tetragonal AlGaAs2(100) [zincblende (110)] grown on tetragonal BaTiO3(110) by r²SCAN+rVV10 with HSE06 band edges -> valence offset (film less substrate) 3.27 eV, conduction offset (film less substrate) 1.74 eV
crystalline TaTiC2 electrode on Al2O3, interfacial oxygen 4.5 nm⁻² by DFT-r2SCAN (remark: a learned potential made the glass) -> work function of the parted electrode 4.876 eV
trigonal Mg4Ta2O9(0001) covered by hexagonal MoSe2(0001) by r²SCAN+rVV10 -> work of separation 0.41 J/m², shortest distance across 2.86 Å, interface dipole -0.04 eV
tetragonal CdGeAs2(110) covered by tetragonal Nb3Si2(100) by r²SCAN+rVV10 -> shortest distance across 2.42 Å, interface dipole -1.41 eV
I4/mcm Hf2Ge(101) on P63/mmc Ti2AlN(0001) by r²SCAN+rVV10 -> work of separation 3.79 J/m², shortest distance across 2.59 Å, contact potential -1.37 eV
Ni on a GaP(001) substrate by r²SCAN with HSE06 band edges (remark: this method failed a lab check: a barrier's change between two contacts on one III–V crystal; this method failed a lab check: a barrier's change between two nitrides or other such compounds on Si or Ge) -> electron barrier 1.19 eV, hole barrier 1.05 eV [lab value: Ni on GaP: Schottky barrier for electrons 1.27 eV (300 K, n-type, highest reported value)]
largely disordered BePt electrode on ZrO2, interfacial oxygen 7 nm⁻² by r²SCAN with HSE06 band edges (remark: a learned potential made the glass; doubtful) -> hole barrier 3.22 eV
crystalline NbAlC2 on amorphous ZrO2 by r²SCAN with HSE06 band edges (remark: a learned potential made the glass; doubtful) -> hole barrier 4.251 eV
cubic C(100) covered by orthorhombic KNbO3(100) by r²SCAN+rVV10 -> shortest distance across 1.23 Å
cubic InAs(111)A covered by hexagonal YGa2(0001) by r²SCAN+rVV10 (remark: this method failed a lab check: work of separation) -> work of separation 2.23 J/m²
P6/mmm ThNi2(10-10) on P42/mnm ZnSb2O6(101) by r²SCAN+rVV10 (remark: this method failed a lab check: work of separation) -> work of separation 3.89 J/m²
TiCu on a β-Ga2O3(010) substrate by DFT-r2SCAN -> interface energy -2.26 J/m²